DFT results

CaRuBH (P4/nmm) | r2SCAN | magnetic moment per atom: 0.0 μ_B/atom
KZn(SO4)F (P4/n) | r2SCAN | magnetic moment per atom: 0.0 μ_B/atom
Tl2MgCl2F2 (I4/mmm) | r2SCAN+rVV10 | magnetic moment per atom: 0.0 μ_B/atom
Zr2IrCu (Fm-3m) | PBE | magnetic moment per atom: 0.0 μ_B/atom
LuIrAl (Pnma) | r2SCAN | magnetic moment per atom: 0.0 μ_B/atom
NbO2Br (Cmcm) | r2SCAN | magnetic moment per atom: 0.0 μ_B/atom
CaY2GeCl4 (P-3m1) | r2SCAN | magnetic moment per atom: 0.0 μ_B/atom
Li3MgPd2Ge2 (I-42d) | r2SCAN | magnetic moment per atom: 0.0 μ_B/atom